Computed values

Task: estimate the HSE06 result for sodium plutonium oxide (Na6PuO6) (R-3).
Answer: theoretical least direct gap 2.75 eV

Task: estimate the r²SCAN result for Sc3BO6 (Cmc2_1).
Answer: theoretical least direct gap 4.33 eV

Q: What does HSE06 give for strontium calcium mercury fluoride (SrCa2HgF8) (Pmmm)?
A: The theoretical least direct gap is 5.29 eV, the theoretical band gap with spin-orbit coupling is 5.10 eV and the theoretical least direct gap with spin-orbit coupling is 5.10 eV.

Q: What does HSE06 give for barium silver magnesium chloride (BaAgMgCl6) (C2)?
A: The theoretical least direct gap is 1.67 eV.

Task: estimate the r²SCAN result for In2ZrF11 (Ibam).
Answer: theoretical least direct gap 1.38 eV

Q: What does HSE06 give for magnesium nickel oxide (Mg6NiO8) (Fm-3m)?
A: The theoretical least direct gap is 3.57 eV and the theoretical band gap with spin-orbit coupling is 3.18 eV.

Task: estimate the HSE06 result for cesium aluminum chromium oxide (CsAlCr2O8) (C2/m).
Answer: theoretical least direct gap 3.73 eV and theoretical band gap with spin-orbit coupling 3.72 eV

Task: estimate the HSE06 result for calcium copper chromium telluride (CaCuCrTe3) (P2_1/m).
Answer: theoretical least direct gap 0.73 eV

Q: What does HSE06 give for LaScO2Se (Cmcm)?
A: The theoretical least direct gap is 3.19 eV, the theoretical band gap with spin-orbit coupling is 2.97 eV and the theoretical least direct gap with spin-orbit coupling is 3.09 eV.

Task: estimate the HSE06 result for thallium iron chloride (TlFe2Cl8) (C2/m).
Answer: theoretical least direct gap 1.14 eV and theoretical band gap with spin-orbit coupling 1.09 eV

Q: What does HSE06 give for PbSnTeO6 (P-31c)?
A: The theoretical least direct gap is 3.64 eV, the theoretical band gap with spin-orbit coupling is 3.12 eV and the theoretical least direct gap with spin-orbit coupling is 3.52 eV.

Q: What does HSE06 give for NaNi(SO4)F (C2/c)?
A: The theoretical least direct gap is 5.79 eV.